First-principles data

formula  case  functional  remark  log10 of the forward rate constant in s⁻¹ at 200 °C, per site at unit coverages  log10 of the forward rate constant in s⁻¹ at 300 °C, per site at unit coverages  log10 of the forward rate constant in s⁻¹ at 400 °C, per site at unit coverages  log10 kb (s⁻¹ per site, unit coverages) at 300 °C
reaction Ru(PhEt)* + O* → Ru* + cyclo[C(CH2CH3)CH(O)CHCHCHCH]* on Ru(10-15)  PhEt: ethylbenzene  harmonic transition-state theory on optB88-vdW//rev-vdW-DF2  the same calculation in rev-vdW-DF2 missed its lab check on barriers; the barrier may be too low, as DFT didn't follow the whole path; a much lower path may exist; only an estimate, as no saddle converged  -16.8  -11.3  -7.5  4.2
surface reaction HCOOH* + F* ⟶ HCOO* + HF* on the Mo(321) slab  -  harmonic transition-state theory on rev-vdW-DF2  this method missed its lab check on barriers  5.8  6.9  7.7  11.8